Calculated properties

| compound | space group | method | remark | ΔH_f [eV per atom] | expt. |
|---|---|---|---|---|---|
| PbCdMgSiPAs3 | P1 | LDA | doubtful: it includes the strain energy of another functional's geometry | -0.12 | - |
| ZnCdSr | P4/nmm | PET-OMat-S (machine-learned potential) | doubtful: it relaxed to a cell whose proportions differ from the given one's by over 8% | -0.25 | - |
| TiTaGaC | P-3m1 | HSE06 | - | -0.79 | - |
| Sb2Se3 | R-3c | PBEsol | - | -0.17 | Sb2Se3 (Pnma): formation enthalpy -30.5 kcal/mol (298 K, high-temperature calorimetry) |
| Zn2MgSe3 | Pmn2_1 | r2SCAN | - | -1.04 | - |
| ordered PtTe0.5S1.5 | P-3m1 | N12 | doubtful: it includes the strain energy of another functional's geometry | -0.27 | - |
| Bi2CaO4 | R-3m | r2SCAN+rVV10 | - | -1.82 | - |
| MgCd3Zr4Zn4 | I4mm | AM05 | doubtful: it includes the strain energy of another functional's geometry | -0.12 | - |
| Zr2N2Te | P6_3/mmc | r2SCAN-L | - | -1.60 | - |
| Y2CaTe3 | P-3m1 | HSE06 | - | -1.63 | - |
| Co2SnGe2 | P-3m1 | r2SCAN | - | 0.12 | - |
| BeHgZn2S4 | R3m | MACE-MPA-0 (machine-learned potential) | - | -0.63 | - |
| PtCo4 | Immm | PBEsol | - | -0.01 | - |
| ZnCo2V | P4/mmm | r2SCAN | - | -0.05 | - |
| Ba2Zn3Ag | R-3m | PBEsol | - | -0.11 | - |
| W3Nb | P4/mmm | PBEsol | - | -0.06 | - |